DFT results

Within r²SCAN-D4//ωB97M-V, the gas-phase reaction Ir(C5Me5)(C2H4)2 + NH3 → Ir(NH2)(C2H4)2 + C5Me5H (remark: not checked against measurements; the saddle lies below the separated products; the barrier from the reactants' complex may be much higher) is found to have a Δ‡H (one step, 298 K, from separated reactants) of 165.3 kJ/mol. HfCl4 adsorbed on W(110), with half a layer of O in threefold hollows (2×1) (coverage 0.88 per nm², intact) was studied in RPA@PBEsol//r²SCAN+rVV10 (remark: not checked against measurements; partly dissociated, with a bond stretched by over 18%; at best metastable, as a reacted form is lower in r2SCAN+rVV10), where its ΔE_ads (negative means binding) equals -1.99 eV.